First-principles data

PtLa [Cmcm, no. 63]; DFT (PBE); E_f -1.17 eV/atom; vs measured: formation enthalpy -199 kJ/mol (298 K, high temperature calorimetry)
ThTe2Se [P21/m, no. 11]; HSEsol; E_f -1.34 eV/atom
SnIr2S3 [P21]; r2SCAN+rVV10; E_f -0.42 eV/atom
Rh6TiB3 [P63mc, no. 186]; DFT (PBEsol); E_f -0.49 eV/atom
NaSi6 [Cmcm, no. 63]; r2SCAN meta-GGA; E_f 0.04 eV/atom
Cu4NaS4 [P-3m1, no. 164]; r2SCAN+rVV10; E_f -0.41 eV/atom
TcCsH8 [R3m, no. 160]; r2SCAN meta-GGA; E_f -0.12 eV/atom
TiLi2Cl4 [Imma, no. 74]; r2SCAN meta-GGA; E_f -1.95 eV/atom
AuNa2P [Cmcm, no. 63]; r2SCAN+rVV10; E_f -0.54 eV/atom
Ru4NdKP4 [P4/mmm, no. 123]; r2SCAN meta-GGA; E_f -0.93 eV/atom
CuLi4TeO6 [C2/m, no. 12]; r2SCAN meta-GGA; E_f -1.72 eV/atom
Li3B13N14 [P1, no. 1]; r2SCANh; E_f -1.27 eV/atom
AlMn4Mo2Si [R-3m, no. 166]; r2SCAN meta-GGA; E_f -0.09 eV/atom
AlNiF6 [P4/mmm, no. 123]; r2SCAN+U; E_f -2.79 eV/atom
ReLa2N3 [Immm, no. 71]; r2SCAN meta-GGA; E_f -1.16 eV/atom
ferroferric oxide (Fe3O4) [Imma, no. 74]; r2SCANh; E_f -1.75 eV/atom; vs measured: Fe3O4 (magnetite, Fd-3m): formation enthalpy -1120.9 kJ/mol (298.15 K)
iron monosilicide (FeSi) [P6/mmm, no. 191]; r2SCAN meta-GGA; E_f -0.15 eV/atom; vs measured: FeSi (P213): formation enthalpy -0.412 eV/atom (298 K)
Be12Ni2C3 [I4/mmm, no. 139], nonmagnetic calculation; r2SCAN meta-GGA; E_f -0.26 eV/atom
Cr3Si11O16Se9 [P-3m1]; r2SCAN+rVV10; E_f -2.10 eV/atom
GdMg4Pd4Ag [P4/m]; r2SCAN meta-GGA; E_f -0.61 eV/atom
Hg3Pd2Na3 [I-42d, no. 122]; r2SCAN meta-GGA; E_f -0.23 eV/atom
HfInF7 [Amm2, no. 38]; HSE06 hybrid DFT; E_f -3.33 eV/atom
VTa4N5 [P63/mmc, no. 194]; r2SCAN meta-GGA; E_f -1.31 eV/atom
BaLu2MgO5 [Immm]; HSE06 hybrid DFT; E_f -3.21 eV/atom